Simulation summary

Q: What does r²SCAN+rVV10 give for Cs2LiSrBr5 (Cmc21, No. 36)?
A: The mean Bader charge (Cs) is 0.84 e, the mean Bader charge (Li) is 0.90 e, the mean Bader charge (Sr) is 1.59 e and the mean Bader charge (Br) is -0.83 e.

Task: estimate the r²SCAN result for LaRh3Pt2 (P6/mmm, No. 191).
Answer: mean Bader charge (La) 1.71 e, mean Bader charge (Rh) -0.18 e and mean Bader charge (Pt) -0.59 e

Task: estimate the r²SCAN result for CsRbK2V2O7 (C2/m, No. 12).
Answer: mean Bader charge (Cs) 0.86 e, mean Bader charge (Rb) 0.87 e, mean Bader charge (K) 0.89 e, mean Bader charge (V) 2.22 e and mean Bader charge (O) -1.13 e

Task: estimate the r²SCAN+rVV10 result for Cs2YPuS4 (P2/m, No. 10).
Answer: mean Bader charge (Cs) 0.78 e, mean Bader charge (Y) 2.04 e, mean Bader charge (Pu) 1.83 e and mean Bader charge (S) -1.36 e

Task: estimate the r²SCAN result for Mg4Zn2Ga5 (P2/m).
Answer: mean Bader charge (Mg) 1.55 e, mean Bader charge (Zn) -0.85 e and mean Bader charge (Ga) -0.90 e

Q: What does r²SCAN give for MgVGe (P4/nmm, No. 129)?
A: The mean Bader charge (Mg) is 1.58 e, the mean Bader charge (V) is 0.56 e and the mean Bader charge (Ge) is -2.14 e.

Task: estimate the r²SCAN result for rhombohedral BiAlO3 (R3c, No. 161).
Answer: mean Bader charge (Bi) 1.96 e, mean Bader charge (Al) 2.59 e and mean Bader charge (O) -1.52 e

Task: estimate the r²SCAN result for Sc3RhB7 (Cmcm, No. 63).
Answer: mean Bader charge (Sc) 1.58 e, mean Bader charge (Rh) -0.21 e and mean Bader charge (B) -0.65 e